We ran r2SCAN+rVV10 on LiNbO3-type magnesium metatitanate in R3c, no. 161 (remark: doubtful) and found that its m_e* is 1.89 mₑ.

When LiNbO3-type ZnSnO3 in R3c (+0.75% biaxial strain in the (11-20) plane) is calculated with BEEF-vdW, the m_e* is 0.17 mₑ.

When Mg2La3AlO8 in Amm2 is calculated with MGGAC, the m_e* is 0.68 mₑ.

When AlNbO4 (aluminium niobate) in P2/c, no. 13 is calculated with TASK, the m_e* is 1.65 mₑ.

We ran rVV10 on C2H8ClN5O in P-1 (-4.5% uniaxial strain along [001], other dimensions held) (remark: doubtful) and found that its m_e* is 3.87 mₑ.

We ran rVV10 on C8H8N18O8 in P-1, no. 2 (+2% biaxial strain in the (001) plane, other dimensions held) (remark: doubtful) and found that its m_e* is 8.75 mₑ.

When TlSbF6 (thallium hexafluoroantimonate) in R-3, no. 148 is calculated with PBEsol+U, the m_e* is 1.06 mₑ.

When cubic aluminum nitride in F-43m, no. 216 (at 12 GPa) is calculated with r²SCAN, the m_e* is 0.37 mₑ.

When As4GeS8 in F-43m, no. 216 (at 4.5 GPa) is calculated with r²SCAN, the m_e* is 0.29 mₑ.

When ordered PbS0.25Se0.5Te0.25 in R3m, no. 160 is calculated with r²SCAN (remark: doubtful), the m_e* is 0.16 mₑ.

We ran BLYP on La2YAg3O6 in C2/m, no. 12 and found that its m_e* is 0.68 mₑ.

We ran LDA on XeCl2 (xenon dichloride) in I4/mmm, no. 139 (remark: doubtful) and found that its m_e* is 0.52 mₑ.

When LaSO in Cmce, no. 64 is calculated with PBEsol+D3(BJ), the m_e* is 0.60 mₑ.

We ran HSE06+D3(BJ) on CH7Ga3O in P-1, no. 2 (-2.4% biaxial strain in the (010) plane) (remark: doubtful) and found that its m_e* is 1.01 mₑ.

When CSe2 in Pa-3 (at 1.5 GPa) is calculated with mBJ, the m_e* is 1.70 mₑ.

When C4H10 in P21/c (at 1 GPa) is calculated with HSE06+D3, the m_e* is 1.76 mₑ.